DFT results

| Compound | Space group | Method | Volume [Å^3/atom] |
|---|---|---|---|
| RbKRu2S4 | C2, #5 | r2SCAN+rVV10 | 24.6 |
| Mg3CrI8 | C2/m, #12 | r2SCAN+U+rVV10 | 34.0 |
| Sr2GaZrS5 | Cmc2_1, #36 | r2SCAN meta-GGA | 23.0 |
| Cs2BaCu2F7 | I4/mmm, #139 | r2SCAN meta-GGA | 17.1 |
| SrCuVTe3 | P2_1/m, #11 | r2SCAN+rVV10 | 26.7 |
| V4InAlC2 | P-6m2 | r2SCAN meta-GGA | 12.6 |
| NiIr6Ga5 | Immm, #71 | r2SCAN meta-GGA | 13.6 |
| Zr2CoIrBi2 | Pm, #6 | r2SCAN meta-GGA | 21.1 |
| SrNiRhSb2 | P4/nmm, #129 | r2SCAN meta-GGA | 21.6 |
| Sr2Cu2Si | C2/c | r2SCAN meta-GGA | 22.8 |
| Fr2Hg3Te2 | C2/m, #12 | r2SCAN+rVV10 | 40.0 |
| Rb2GeTe2Se | C2/m, #12 | r2SCAN+rVV10 | 38.5 |